Task: estimate the r2SCAN+rVV10 result for an O atom (in a molecule with no bond to the surface; bonded to H and C; donating an H bond to O) of intact adsorbed HCOOH on α-cristobalite SiO2(101) slab with single (Q3) silanols at a coverage of 4.9 nm⁻² (θ = 0.61 nm⁻²).
Answer: bond distance R(O–H) 1.00 Å, bond distance R(O–C) 1.30 Å, hydrogen-bond distance from the donated H to the O acceptor 1.63 Å and vertical offset Δz from the highest non-H atom of the pre-adsorption surface 1.6 Å